Al3Ti4Si4Ge [C2]
functional: DFT-r2SCAN
mass density: 4.182 g cm⁻³
⟨dNN⟩: 2.588 Å
cell parameter a: 8.796 Å
cell parameter along the b axis: 8.395 Å
unit cell dimension c: 4.919 Å
cell angle beta (conventional cell): 90.40 degrees

Hf3P2SeS2 [Amm2]
functional: DFT-PBE
mass density: 7.696 g cm⁻³
⟨dNN⟩: 2.571 Å
cell parameter a: 3.552 Å
cell parameter along the b axis: 12.54 Å
unit cell dimension c: 7.174 Å
average distance from S to its 3 nearest neighbors: 2.494 Å

Ca3AsPO8 [R3m]
functional: DFT-r2SCAN
mass density: 3.752 g cm⁻³
⟨dNN⟩: 1.772 Å
cell parameter a: 5.375 Å
unit cell dimension c: 18.79 Å
average distance from P to its 4 nearest neighbors: 1.546 Å
average distance from As to its 4 nearest neighbors: 1.684 Å

Ni2Fe6As3P [Pm]
functional: DFT-PBEsol
mass density: 8.461 g cm⁻³
⟨dNN⟩: 2.248 Å
cell parameter a: 5.720 Å
cell parameter along the b axis: 3.607 Å
unit cell dimension c: 6.736 Å
cell angle beta (conventional cell): 90.12 degrees

MgSr3Se4 [Pm-3m]
functional: DFT-PBEsol
mass density: 4.484 g cm⁻³
⟨dNN⟩: 3.033 Å
cell parameter a: 6.067 Å
average distance from Mg to its 6 nearest neighbors: 3.033 Å
average distance from Sr to its 6 nearest neighbors: 3.033 Å

Rh2CoFeSc2 [C2/m]
functional: DFT-PBE
mass density: 7.430 g cm⁻³
⟨dNN⟩: 2.583 Å
average distance from Fe to its 6 nearest neighbors: 2.471 Å
average distance from Co to its 6 nearest neighbors: 2.511 Å

Sc2Lu2AsP3 [I4/mmm]
functional: DFT-PBE
mass density: 6.146 g cm⁻³
⟨dNN⟩: 2.722 Å
cell parameter a: 5.472 Å
unit cell dimension c: 10.97 Å
average distance from P to its 6 nearest neighbors: 2.733 Å
average distance from As to its 6 nearest neighbors: 2.752 Å

GaAl2In3N6 [Cm]
functional: DFT-PBEsol
mass density: 5.854 g cm⁻³
⟨dNN⟩: 1.958 Å
cell parameter a: 5.745 Å
cell parameter along the b axis: 9.952 Å
unit cell dimension c: 5.804 Å
cell angle beta (conventional cell): 109.3 degrees

ordered Zn0.75Cd0.25Te [P-43m]
functional: DFT-PBEsol
mass density: 5.773 g cm⁻³
⟨dNN⟩: 2.659 Å
cell parameter a: 6.176 Å
average distance from Zn to its 4 nearest neighbors: 2.642 Å
average distance from Cd to its 4 nearest neighbors: 2.777 Å

Li4ClF3 [Pm-3m]
functional: DFT-r2SCAN
mass density: 2.364 g cm⁻³
⟨dNN⟩: 2.193 Å
cell parameter a: 4.387 Å
average distance from F to its 6 nearest neighbors: 2.193 Å
average distance from Cl to its 6 nearest neighbors: 2.193 Å

Cu2IBr [P-4m2]
functional: DFT-PBEsol
mass density: 5.809 g cm⁻³
⟨dNN⟩: 2.472 Å
average distance from I to its 4 nearest neighbors: 2.539 Å
average distance from Br to its 4 nearest neighbors: 2.449 Å

SnSi [F-43m]
functional: DFT-PBE
mass density: 4.361 g cm⁻³
⟨dNN⟩: 2.628 Å
average distance from Si to its 4 nearest neighbors: 2.628 Å
average distance from Sn to its 4 nearest neighbors: 2.628 Å

MoW2S6O3 [Cmmm]
functional: DFT-PBEsol
mass density: 4.309 g cm⁻³
⟨dNN⟩: 2.114 Å
cell parameter a: 9.112 Å
cell parameter along the b axis: 15.79 Å
unit cell dimension c: 3.770 Å
average distance from O to its 2 nearest neighbors: 1.885 Å

NbTi2HfO8 [C222]
functional: DFT-PBE
mass density: 5.360 g cm⁻³
⟨dNN⟩: 1.993 Å
cell parameter a: 5.540 Å
cell parameter along the b axis: 10.00 Å
unit cell dimension c: 5.535 Å
average distance from Ti to its 6 nearest neighbors: 2.012 Å

ZrGe2Si3N8 [R-3m]
functional: DFT-PBEsol
mass density: 5.265 g cm⁻³
⟨dNN⟩: 1.902 Å
cell parameter a: 5.736 Å
unit cell dimension c: 14.37 Å
average distance from Ge to its 4 nearest neighbors: 1.907 Å
average distance from Zr to its 4 nearest neighbors: 2.104 Å

CuSiO3 [Cm]
functional: DFT-PBEsol
mass density: 4.776 g cm⁻³
⟨dNN⟩: 1.728 Å
cell parameter a: 11.87 Å
cell parameter along the b axis: 2.754 Å
unit cell dimension c: 6.212 Å
cell angle beta (conventional cell): 106.9 degrees